Simulation summary

DFT (PBEsol) predicts that Al- and Mo-codoped o-Hf$_{0.5}$Zr$_{0.5}$O$_2$ (Pca2₁), Al at 12.5% and Mo at 6.25% of the cation sublattice (stress-free, Hf$_{13}$Zr$_{13}$Al$_4$Mo$_2$O$_{64}$ SQS supercell, one configuration) has an ε$_r$^S (static, mean) of 27.6, a static dielectric tensor component ε$_{11}$ at fixed strain, with 1 along the long axis a of 21.0, an ε$_{22}$^S (static) of 30.9 and an ε$_{cc}$(0) at fixed strain, c being the polar axis of 30.9.
PBEsol on HSE06 geometries predicts that interstitial H (charge +1; 1.3 Å into the Si from the interface; nearest its centre are H at 0.0 Å, Si at 1.6 Å and Si at 1.6 Å) in a stack of (110)Si/SiO$_2$ structure (remark: atoms' shifts narrowly missed their lab check; one small model of the interface) has an initial-state contribution to the defect-induced Si 2p binding-energy shift of an atom 3.8 Å from the defect's center of 0.40 eV.
PBEsol on HSE06 geometries gives Hf incorporated on the Al sublattice neighboring La incorporated on the Al sublattice in α-alumina (charge 0, spin 1/2, about C3 symmetry, nucleus: Al with 6 O at 1.82 to 1.99 Å, 2.89 Å from the atom with the most spin, mean of 3 alike) a ²⁷Al nuclear quadrupole coupling constant (NQCC) of 4.02 MHz and a Voronoi spin population of the atom of 0.003 electrons.
DD-r2SCAN predicts that Se incorporated on the O sublattice in monoclinic zirconia (at the O site with 3 Zr neighbors (average distance 2.09 Å), spin moment 1 μB in the +3 charge state and 0 μB in the +2 charge state) (remark: it has rearranged away from the named sites; one charge is never the lowest (negative U); the host also self-traps holes; such values missed their lab check) has a vertical emission energy for radiative hole capture at charge state +2 of 0.73 eV and a vertical optical transition energy for hole ionization at q = +3 of 2.78 eV.
r2SCAN ΔSCF on r2SCAN+rVV10 geometries predicts that a Cl atom (bonded to 2 In of the surface) of reacted SiH2Cl2 (split into ClH2Si (on O) and Cl (on In)) on uncovered (111) face of In$_2$O$_3$ in its bixbyite form (areal coverage of 0.56 per square nanometer) (remark: its lab check passed, but had no case like this; other products may be lower) has a BE(Cl 2p3/2) relative to E$_{vac}$ of the surface prior to adsorption (single-line experimental calibration) of 203.38 eV.
PBEsol on rescaled r2SCAN geometries gives an isolated 2.97 nm thick (112) slab of titanium trialuminide (space group No. 139) (Al3Ti-type (D0₂₂), 13 atomic layers, at 300 K, current direction [1$\bar{1}$0]) (remark: not checked against measurements; functionals differ widely on its moments) a ballistic conductance per unit width at E − E$_F$ = -0.2 eV of 13.9 G₀/nm, a ballistic conductance per unit width at E − E$_F$ = -0.1 eV of 12.6 G₀/nm, a ballistic conductance per unit width at E − E$_F$ = +0.1 eV of 11.3 G₀/nm and a ballistic conductance per unit width at E − E$_F$ = +0.2 eV of 11.4 G₀/nm.
harmonic transition-state theory on RPBE//rev-vdW-DF2 gives splitting of Mo(CH$_2$CHCHCH$_2$)$_2$* into co-products Mo(CH$_2$CHCHCH$_2$)* and CH$_2$CHCHCH$_2$* on the (110) face of molybdenum (remark: the barrier may be too low, as DFT didn't follow the whole path; the barrier may be far too high, as the path may not begin at the reactant's lowest pose) a decadic logarithm of the forward rate coefficient in s⁻¹ at 200 °C of 4.8, a decadic logarithm of the forward rate coefficient in s⁻¹ at 300 °C of 6.2, a decadic logarithm of the forward rate coefficient in s⁻¹ at 400 °C of 7.2 and a log10 of the site-normalized backward rate constant in s⁻¹ at unit coverages, 300 °C of 4.8.
DD-r2SCAN gives Mn incorporated on the Zn sublattice in zinc selenide (charge-state-specific ground-state geometry) (remark: not checked against measurements) a V$_{rel}$ (q = 0) of 5.8 Å3, a slope of the defect formation energy versus biaxial strain in the (001) plane (tensile positive) for charge state 0 of -20 meV/% and a dE_f/dε (uniaxial stress ∥ [110], tensile ε > 0, q = 0) of -10 meV/%.